formula	space group	case	method	binding energy E$_b$ of one inserted B atom [eV]	effective volume of one added boron atom [Å^3]	net cell magnetic moment change ΔM for one added B atom [Bohr magnetons]
Hf$_4$N$_3$	R3m, No. 160	B at an interstitial site (B$_\text{i}$)	DFT-r2SCAN	1.45	5.7	-3.31
AuHf2N	P63/mmc, no. 194	boron interstitial defect	DFT-r2SCAN	0.42	1.3	0.00
NbRhP	Pnma	interstitial B	DFT-r2SCAN	-1.82	8.8	0.00
Mg2Cd2TeSe3	C2	interstitial B	r2SCAN+rVV10	-3.95	19.3	1
BiIn4Te3	I4/mmm	interstitial B	r2SCAN+rVV10	-2.65	23.5	0.00
MgZn$_2$Te$_3$	Cc, No. 9	B at an interstitial site (B$_\text{i}$)	r2SCAN+rVV10	-4.26	18.8	1
Sr$_3$Sn$_5$	Cmcm, No. 63	B at an interstitial site (B$_\text{i}$)	DFT-r2SCAN	-2.00	4.7	0.00
HfZr$_3$N	Pmn2$_1$, No. 31	B at an interstitial site (B$_\text{i}$)	DFT-r2SCAN	0.75	8.3	0.00
Ge$_2$SbTe$_4$	C2/m, No. 12	B at an interstitial site (B$_\text{i}$)	r2SCAN+rVV10	-0.66	46.1	0.00
Nb$_3$AlC$_2$	P6$_3$/mmc, No. 194	B at an interstitial site (B$_\text{i}$)	DFT-r2SCAN	-1.26	-1.4	0.00
Ni$_5$Si$_2$	Cccm, No. 66	B at an interstitial site (B$_\text{i}$)	DFT-r2SCAN	0.13	5.9	0.00